r2SCAN run on zirconium antimonide Zr₃Sb (space group I4̄), Oᵢ finished: binding energy Eb of one inserted O atom = 5.01 eV, ΔV_rel(O_i) = 8.3 Å³, change in total cell magnetisation on addition of one oxygen atom = 0.00 Bohr magnetons
r2SCAN+U+rVV10 run on Fe2Cr3O12 (space group P-1), (01-1) surface finished: valence band maximum below the vacuum level = 8.0 eV
r2SCANh run on Zn15SnS16 (space group P3m1) finished: calculated energy gap = 1.8 eV
r2SCAN run on copper tantalum niobium sulfide Cu₁₅TaNb₄S₂₀ (space group R3m) finished: ρ = 4.33 g/cm³, ΔE vs. competing phases = 0 meV/atom, atomization energy per atom = 4.48 eV/atom
r2SCAN+rVV10 run on Mg2GaSbN4 (space group Pc) finished: ρ = 4.80 g/cm³, ΔE vs. competing phases = 7 meV/atom, atomization energy per atom = 4.21 eV/atom
r2SCAN run on InMo₆Se₂S₆ (space group R3̄) finished: ρ = 6.00 g/cm³, ΔE vs. competing phases = 57 meV/atom, atomization energy per atom = 4.63 eV/atom, electronic density of states at the Fermi level N(EF) = 0.54 per eV per atom
r2SCAN run on CuZnSc2GaO6 (space group R3m) finished: K0 = 173 GPa
r2SCAN+rVV10 run on Ag15In8Ga8MoTe16Se16 (space group P2) (remark: the magnetic order is undecided) finished: maximum local moment m_max = 2.86 Bohr magnetons, magnetization = 0.00 T, lowest energy among non-FM spin configurations, referenced to FM = -3 meV per magnetic atom
HSE06 run on sodium tetrasilicate (Na₂Si₄O₉) (space group P6₃/m) finished: calculated energy gap = 6.1 eV
r2SCAN run on Sr-Zn compound SrZn₁₂ (space group Fm3̄c), (210) face finished: workfunction = 4.0 eV
r2SCAN run on Sb₁₂SiO₂₀ (space group I23) finished: ΔHf = -1.5 eV/atom
r2SCAN run on V-Os compound V₄Os (space group R3̄m) finished: rigidity modulus = 88 GPa, Young modulus = 235 GPa